Computed values

Pt12AuSb3 (P4/mmm, no. 123) | r²SCAN | average Pt Bader charge -0.27 e | average Au Bader charge 0.00 e | average Sb Bader charge 1.08 e
InPoI (P21/c, no. 14) | r²SCAN+rVV10 | theoretical lowest direct bandgap including spin-orbit interaction 1.03 eV
CoRhIr4 (Cmc21, no. 36) | r²SCAN | largest spin magnetic moment in an atom-centered sphere 2.14 Bohr magnetons | ΔE (lowest non-altermagnetic order minus lowest altermagnetic order) -33 meV per magnetic atom
LiIn2S3I (Cm) | HSE06 | theoretical Eg^dir 2.28 eV | bandgap calculated with spin–orbit coupling (SOC) 2.17 eV | theoretical lowest direct bandgap including spin-orbit interaction 2.17 eV
NiIr2Pd (R-3m) | r²SCAN | magnetization 0.13 T | spin polarization ratio at the Fermi level 17 %
C14H19NO3S (P-1, no. 2) | r²SCAN+rVV10 | effective mass of holes in the a direction 2.9 m_0 | m*h,∥c 18 m_0
Rb2KU2O7 (Cmcm, no. 63) | r²SCAN+U | magnetization 0.055 T
NbV5W6 (Immm) | r²SCAN | ΔHf -0.05 eV atom⁻¹
Fr2CaZn3F12 (R-3m, no. 166) | r²SCAN | ħω_p 1.22 eV | RMS Fermi velocity 1.83 ×10⁵ m/s | ρ0 × λ 65.3 ×10⁻¹⁶ Ω m² | plasma frequency along the direction where it is lowest 0.40 eV | largest principal plasma frequency 1.47 eV | ρ × λ (best axis) 45.8 ×10⁻¹⁶ Ω m²
ZrV4B2 (Cmmm, no. 65) | r²SCAN | shortest B–B bond length 1.78 angstrom | shortest V–B bond length 2.33 angstrom | shortest Zr–B bond length 2.58 angstrom
C16H20O2P2 (P21/c) | HSE06 | theoretical Eg^dir 3.49 eV | bandgap calculated with spin–orbit coupling (SOC) 3.40 eV
Hf2ON2 (P1, no. 1) | HSE06 | theoretical Eg^dir 3.21 eV | bandgap calculated with spin–orbit coupling (SOC) 3.13 eV | theoretical lowest direct bandgap including spin-orbit interaction 3.21 eV